Computed values

Compound  Symmetry  Theory  Result
BaIn  #139  r2SCAN meta-GGA  ρ × λ (worst axis) 47.9 ×10⁻¹⁶ Ω m²
Mo2TcSe4  #2  r2SCAN meta-GGA  electronic DOS at the Fermi energy 0.14 per eV per atom
HfPt5Ge  P4/mmm  r2SCAN meta-GGA  cell volume per atom 16.3 Å^3/atom
LiPuBr3  #11  r2SCAN+rVV10  modulus of the Pu atomic spin moment with SO coupling 5.10 μ_B; total spin magnetic moment with spin-orbit coupling 5.86 μB per formula unit